Simulation summary

Within r²SCAN with hybrid band edges, amorphous Sc0.7Ca0.3O1.16N0.13 on GaN (remark: a learned potential made the glass) is found to have a valence band lineup (GaN measured from Sc0.7Ca0.3O1.16N0.13) of -0.013 eV.
amorphous Tm0.7Sc0.3O0.91N0.39 on GaN was studied in r²SCAN with hybrid band edges (remark: a learned potential made the glass; 4f levels left out), where its valence band lineup (GaN measured from Tm0.7Sc0.3O0.91N0.39) equals -0.559 eV.
Within r²SCAN with HSE06 band edges, the crystalline Ti3Ru/amorphous ZrO2 interface (remark: a learned potential made the glass; doubtful) is found to have a p-type SBH of 4.317 eV.
the interface between amorphous GaLaO3 and 4H-SiC was studied in r²SCAN with hybrid band edges (remark: a learned potential made the glass), where its valence band lineup (4H-SiC measured from GaLaO3) equals 2.045 eV.
the interface between amorphous DyLaO3 and GaN was studied in r²SCAN with hybrid band edges (remark: a learned potential made the glass; 4f levels left out), where its valence band lineup (GaN measured from DyLaO3) equals 0.487 eV.
Within r²SCAN with HSE06 band edges, the crystalline Ta3ZrC4/amorphous ZrO2 interface, with 2 O/nm² at the interface (remark: a learned potential made the glass; doubtful) is found to have a p-type SBH of 3.358 eV.
Within r²SCAN+rVV10 with HSE06 band edges, single-layer PbI2 contacted by Ti2CCl2 (remark: this method failed a lab check: a barrier's change between two contacts, against spectra) is found to have a p-type SBH of 1.835 eV.
the interface between amorphous Ti0.8Sc0.2O1.9 and 4H-SiC was studied in r²SCAN with hybrid band edges (remark: a learned potential made the glass), where its valence band lineup (4H-SiC measured from Ti0.8Sc0.2O1.9) equals 1.924 eV.